Calculated properties

Q: What does PBEsol on HSE06 geometries give for B on C's site next to Mg on C's site in C (Fd-3m) (charge 0, spin 1/2, about Cs symmetry, nucleus: Mg with 11 C at 1.87 to 2.59 Å and 1 B at 1.88 Å, part of the defect, 1.92 Å from the atom with the most spin)?
A: The quadrupole coupling eQVzz/h of ²⁵Mg is -23.6 MHz and the net spin on the atom (in its Voronoi cell) is 0.061 electrons.

Task: estimate the harmonic transition-state theory on rev-vdW-DF2 result for the elementary step Al(CH3)2* + * → Al(CH3)* + CH3* on Al-terminated Ni2Al3(10-11) (remark: this method missed its lab check on barriers).
Answer: log10 of the forward rate constant in s⁻¹ (200 °C) 12.8, log10 of the forward rate constant in s⁻¹ (300 °C) 12.8, log10 of the forward rate constant in s⁻¹ (400 °C) 12.8 and log10 of the backward rate constant in s⁻¹ (300 °C, per site at unit coverages) 6.4

Q: What does GGA-PBEsol give for Zn-for-Al substitution at the coincidence-site-lattice interface of θ-CuAl2(001) (Al-terminated) and TiN(001) (one solute atom per 0.72 nm², matched at 1:4 surface cells, rotated by 0°, TiN strained by 0.3% and 0.3%) (remark: not checked against measurements; an idealized interface, with no sites tried inside the TiN)?
A: The segregation energy from a substitutional site in bulk CuAl2 (negative if bound) (most stable site) is 0.01 eV.

Task: estimate the rev-vdW-DF2//r²SCAN+rVV10 result for SiHMe3 adsorbed on fluorinated anatase TiO2(101), with 5.2 terminal F and 5.2 bridging F per nm² (coverage 0.86 per nm², reacted: split into SiC2H6 (on F) and CH4 (unbound), 1 Si-H and 1 Si-C bonds opened and 1 C-H bond formed) (remark: not checked against measurements; electrons probably enter the slab's conduction band, so it's sensitive to the cell and method; other products may be lower).
Answer: reactive adsorption energy from the gas (negative if exothermic) -1.66 eV

Task: estimate the r²SCAN+rVV10 result for a surface Pd atom (bonded to 9 Pd, and to Cl of the adsorbate; level with the adsorbate-free surface's top heavy atom; one of 4 alike) beside reacted SiCl4 (split into Cl3Si (on Pd) and Cl (on Pd)) on adsorbate-free Pd(111) (coverage 0.95 per nm²) (remark: other products may be lower).
Answer: shortest bond length Pd-Pd 2.68 Å, longest bond length Pd-Pd 2.89 Å and bond length Pd-Cl (to the adsorbate) 2.43 Å

Task: estimate the rev-vdW-DF2 result for an ordered monolayer of the carboxylic acid C13H23F3O2 (R-COOH → RCOO* + ½ H2, R = 12,12,12-trifluorododecyl) on bare Ag(111) substrate (remark: this kind of calculation missed its lab check).
Answer: packing density with the lowest energy per molecule (out of 3.47, 3.97 and 4.63) 3.97 molecules/nm²

Q: What does LAK on r²SCAN geometries give for heavily carbon-doped BAs (F-43m, 1.1×10²¹ dopant atoms/cm³ on 3.12% of the boron sites) (periodic array of neutral dopants, at the undoped r2SCAN lattice, no spin-orbit coupling) (remark: the same calculation in HSE06 missed its lab check)?
A: The calculated change in the band gap on doping (between the host-like band edges) is -0.061 eV.

Task: estimate the r²SCAN result for the C interstitial in hexagonal tantalum diboride (P6/mmm, #191) (another low site, C next to 2 B, 1.03 Å from the nearest ideal B site) (remark: not checked against measurements; the real crystal is probably full of vacancies, unlike this ideal one).
Answer: relative energy (above r2SCAN's most stable site, which has C next to 2 B, host B displaced off the lattice sites; without zero-point energy) 0.19 eV

Task: estimate the r²SCAN result for Ga substituting for Si near the Si3N4/Al0.25Ga0.75N interfaces on both polar faces (1.9 Å into the amorphous Si3N4 from interface 1, the metal face, (0001), of Al0.25Ga0.75N against Si3N4, at a site bonded to 4 N, Fermi level at the VBM of Al0.25Ga0.75N, against α-Ga and Si) (remark: one site in one model; the defect moves or rebonds away from this site; not checked against measurements).
Answer: formation energy (charge 0) 3.49 eV and formation energy (charge -1) 4.23 eV

Task: estimate the rev-vdW-DF2 result for H2O2(ad) → 2 OH(ad) on Mo(110) (CH2CHCHCH2 precoverage: 1.8 nm⁻²) (1.12 nm² cell) (remark: this method missed its lab check on clean surfaces' barriers; the layer has a lower arrangement that the search missed; a lower path, on which other bonds change too, may exist; no saddle, as the path falls straight to the products; a reactant or product has no intact minimum).
Answer: energy of the proposed path's top above the separately adsorbed products 5.24 eV and energy of the proposed path's top relative to the gas-phase reactant -0.84 eV

Q: What does DD-PBE0 on HSE06 geometries give for a Ti-on-Hf substitution complexed with a native O interstitial in orthorhombic hafnium(IV) oxide (Pca21, #29) (charge -1, spin 1/2, about C1 symmetry, nucleus: Hf with 8 O at 2.08 to 2.46 Å, 2.09 Å from the atom with the most spin) (remark: this charge is never the stable one; the electron may be partly the host's own)?
A: The net spin on the atom (in its Voronoi cell) is -0.012 electrons.

Task: estimate the LAK ΔSCF on r²SCAN geometries result for an In atom (neighbours O at 2.02, 2.27, 2.27 and 2.30 Å; H at 1.77 Å; nearest metal In at 3.01 Å; 1.77 Å from the defect) at an O vacancy holding one H (charge -1; as H on metal; the missing O was bonded to 3 In and 1 Zn; nearest metals In at 1.8 Å, In at 2.3 Å, Zn at 2.7 Å, In at 3.7 Å and In at 3.8 Å) in amorphous indium zinc oxide with an atomic In:Zn ratio of 2:1 (remark: not checked against measurements; a learned potential made the glass; it may ionize in a larger cell; metals trap two of the electrons, and in HSE06 such forms are almost never as stable as charge +1; without the cell's charged background, about 0.2 eV higher per unit of positive charge).
Answer: core-level In 3d binding-energy shift (relative to its element's mean in the defect-free film) 0.31 eV

Q: What does rev-vdW-DF2 give for Co(CH2CHCH2)(CO)3* → Co(CO)3* + CH2CHCH2* on Si-terminated CoSi2(111) with 5.4 CH3 nm⁻² preadsorbed (1.49 nm² cell) (remark: the barrier may be far too high, as the path may not begin at the reactant's lowest pose; the surface itself rearranges; a lower path may have been missed)?
A: The Co-C distance in the transition state (breaking bond) is 2.79 Å, the magnitude of the transition state's imaginary frequency (rigid slab) is 76 cm-1, the net Bader charge on the adsorbate in the transition state is -0.79 e and the zero-point correction to the forward barrier is -0.08 eV.

Q: What does GGA-PBEsol give for Zn_3 supported on non-terminated Si(100) with a p(2×2) buckled-dimer structure (unreacted with the surface) (remark: the same calculation in r2SCAN+rVV10 missed its lab check; may include a change of the surface itself)?
A: The energy of the heaped or upright form less the flat-lying form is 0.33 eV.

Q: What does rev-vdW-DF2 give for the band of the symmetric Al-N stretch of N bonded to two Al and two C (mixed with the motion of the slab's own bonds; one mode per cell) at the reacting site after the step SiMe3* → SiMe2* + Me* (earlier: SiMe3(NMe2) dissociates at its bond to NMe2) on adsorbate-free Al(111) (1.1 nm² cell) (remark: such values missed their lab check in r2SCAN+rVV10; the product may have lower forms)?
A: The harmonic wavenumber is 333 cm-1.

Task: estimate the RPBE on PBEsol geometries result for substitutional Mo (Ta site) at the 1/2⟨111⟩ dislocation of edge character in cubic elemental tantalum (Im-3m, #229) (Burgers vector 1/2⟨111⟩, line along ⟨112⟩, glide plane (110), one defect per 8.0 Å of line) (remark: the same calculation in r2SCAN missed its lab check).
Answer: binding energy to the dislocation (positive if they attract) 0.12 eV

Task: estimate the GGA-PBEsol result for the band of the bend of GeH bonded to Ge and two Si (the lower in wavenumber of 2 such; one mode per cell) at the reacting site after the step O-H* + MoO2Cl2 → O-MoO2Cl* + HCl on Si0.5Ge0.5(100) with each dimer bearing OH at its Si end and H at its Ge end, on alternating sides from dimer to dimer along the row (1.2 nm² cell) (remark: not checked against measurements; one random arrangement of the alloy; the product may have lower forms; rough, from few k-points).
Answer: infrared intensity (per cell, summed over both in-plane directions) 470 km/mol

Task: estimate the r²SCAN result for an In atom (bonded to 6 O; to 5 O without the defect; 2.75 Å from the defect) at interstitial H (charge +1; as a hydroxyl; nearest metals Zn at 2.4 Å, In at 2.6 Å, Zn at 2.7 Å, In at 2.7 Å and In at 2.8 Å) in amorphous indium zinc oxide with an atomic In:Zn ratio of 5:1 (remark: not checked against measurements; a learned potential made the glass; without the cell's charged background, about 0.2 eV higher per unit of positive charge; with the core hole its sign may differ).
Answer: initial-state In 1s binding-energy shift (relative to its element's mean in the defect-free film) 0.36 eV and initial-state In 1s binding-energy shift (relative to the same atom without the defect) 0.06 eV

Task: estimate the HSE06 ΔSCF on r²SCAN geometries result for C on Si's site next to Ti on Si's site in beta-Si3N4 (P63/m) (charge 0, atom: N with 1 C at 1.47 Å, 1 Si at 1.75 Å and 1 Ti at 1.92 Å, 1.5 Å from the defect) (remark: such values missed their lab check).
Answer: core-level N 1s binding-energy shift (relative to the same site in the perfect crystal) -0.04 eV and core-level N 1s binding-energy shift (relative to the mean over N's sites in the perfect crystal) -0.34 eV

Q: What does r²SCAN give for H_i in a-In-Hf-O (In:Hf = 5:1) (charge +1, as a hydroxyl whose O is bonded to In at 2.27 Å, In at 2.28 Å, In at 2.32 Å, with the next O 1.87 Å from H) (remark: a learned potential made the glass; this method's wavenumbers just missed their lab check)?
A: The harmonic O-H stretch wavenumber is 3406 cm-1, the O-H bond length is 0.982 Å and the Bader charge of H is 0.59 e.

Q: What does ωB97M-V/SMD//B3LYP-D4 give for the oxidation of the Si-Si bond in the silicon cluster model SiHF2-SiH3 by aqueous H2O2/NH3 (3 further explicit waters, etchant at 1 mol/L, its parts already together, multistep oxidation) (remark: this method missed its lab check)?
A: The Gibbs energy barrier at 25 °C (largest rise from the reactants or any minimum reached first) is 32.3 kJ/mol and the log10 of the Eyring rate per bond in s⁻¹ (25 °C, 1 mol/L of preassociated etchant) is 7.1.

Task: estimate the r²SCAN ΔSCF on r²SCAN+rVV10 geometries result for a surface Al atom (bonded to 3 N, and to C of the adsorbate; 1.8 Å below the adsorbate-free surface's top heavy atom) beside intact adsorbed CO on AlN(0001), with three F for every four top Al atoms (coverage 1.00 per nm²) (remark: its lab check passed, but had no case like this; the slab has an unscreened polarization field; the slab's own field lowers the top's lines by roughly 0.55 eV against the substrate's; a bond of the surface opens).
Answer: core-level Al 2p3/2 binding-energy shift (relative to the substrate's own line) 0.47 eV and initial-state part of the Al 2p3/2 shift (relative to the substrate's own line) 0.25 eV

Q: What does r²SCAN+rVV10//rev-vdW-DF2 give for the reaction Ru(CO)4* → Ru(CO)3* + CO* on Al-terminated RuAl(100) precovered with 1.9 CH3CH(CH2)CH3 per nm² (1.07 nm² cell) (remark: the same calculation in rev-vdW-DF2 missed its lab check on clean surfaces' barriers; the top lies below the separated reactants or products)?
A: The energy of the transition state relative to the gas-phase reactant is -3.30 eV and the energy of the transition state less that on the clean surface, both relative to the gas is -0.16 eV.

Q: What does PBEsol on r²SCAN geometries give for Pd diffusion via vacancies in cubic AlOs (Pm-3m, #221) (on Os's site, paired with a vacancy of Os, rich limits set by the pure elements or spontaneous vacancies, ignoring other compounds) (remark: the same calculation in r2SCAN missed its lab check; an upper bound; diffusion in real samples may be far faster)?
A: The activation energy of diffusion with equilibrium vacancies (Os-rich) is 4.33 eV and the activation energy of diffusion with equilibrium vacancies (Al-rich) is 3.62 eV.

Task: estimate the GGA-PBEsol result for the step running along the [011] direction on the (100) facet of cubic nickel (Fm-3m, #225) (unreconstructed, one layer high, from the vicinal (7 -1 1) surface with terraces 8.6 Å wide, for the Ni atom with 7 neighbours within 2.94 Å).
Answer: outward displacement from the bulk site (normal to the vicinal surface) -0.11 Å, mean change in its bond lengths from the bulk -1.9 %, centre of its occupied d states (relative to the Fermi level) -1.67 eV and atomic magnetic moment 0.74 μB

Task: estimate the HSE06 on r²SCAN geometries result for an In atom (neighbours O at 2.07, 2.09, 2.11, 2.14 and 2.15 Å; nearest metal In at 2.96 Å; 2.2 Å from the defect) at an O vacancy (charge +2; the missing O was bonded to 4 In; nearest metals In at 2.2 Å, In at 2.5 Å, In at 2.5 Å, In at 2.6 Å and In at 3.1 Å) in amorphous indium gallium zinc oxide with an atomic ratio of In:Ga:Zn = 4:1:1 (remark: such values missed their lab check, which had only other elements; a learned potential made the glass).
Answer: quadrupole coupling C_Q of ¹¹⁵In 186 MHz and field-gradient asymmetry η 0.80

Q: What does r²SCAN+rVV10 give for a gain peak (mostly the antisymmetric deformation of CH3 bonded to N) in the infrared difference spectrum (after less before, reacting groups only, field normal to the surface, 20 cm-1 line width) of the step O-H* + HfCp(NMe2)3 → O-Hf(NMe2)3* + CpH on α-cristobalite SiO2(101) slab bearing 4.9 single silanols (≡Si-OH) per square nanometer of surface (1.6 nm² cell) (remark: not checked against measurements; the product may have lower forms)?
A: The infrared intensity gained (per cell, as that of one line of the same height) is 15 km/mol.

Q: What does DD-RSH-CAM give for Si on O's site in HfZrO4 (P-1) (an ordered alloy, on the 2i site with 1 Hf + 2 Zr + 1 O neighbours at a mean 2.20 Å) (remark: this charge state isn't settled)?
A: The displacement of the Si atom from the lattice site (charge +6) is 1.54 Å.

Q: What does PW6B95-D3(BJ)//ωB97X-D3(BJ) give for the reactant complex of the gas-phase oxygen transfer IrCp + N2O → IrOCp + N2 (triplet) (remark: not checked against measurements; strong spin-orbit coupling is left out)?
A: The enthalpy at 298 K relative to the separated reactants is -131.5 kJ/mol.

Q: What does RPBE//rev-vdW-DF2 give for SiHCl3 adsorbed on Si-terminated C54-TiSi2(111) precovered with 8.8 CH3 per nm² (1.36 nm² cell) (remark: the same calculation in rev-vdW-DF2 missed its lab check on clean surfaces; the surface itself rearranges; a pose with a barely broken bond is lower; an adsorbed state may be short-lived; may include a further rebuilding of the surface)?
A: The change in adsorption energy from the clean surface (positive if weaker) is 0.06 eV.

Q: What does DD-r²SCAN give for the W interstitial in sapphire (aluminum(III) oxide) (net spin 0 μB at charge +6 and 1 μB at charge +5, in a metastable form at charge +5) (remark: the same atoms are lower as another defect; one charge is never the lowest (negative U); an unsure charge correction; such values missed their lab check)?
A: The emission width at 0 K (electron capture at charge +6) is 0.78 eV.

Q: What does rev-vdW-DF2 give for RuCp2 adsorbed on bare θ-TaN(0001), ending in Ta (coverage 1.12 per nm², intact) (remark: the same calculation in r2SCAN+rVV10 missed its lab check; partly dissociated, with a bond stretched by over 18%; the surface is metastable, as it has a lower form)?
A: The adsorption energy (negative if bound) is -5.09 eV.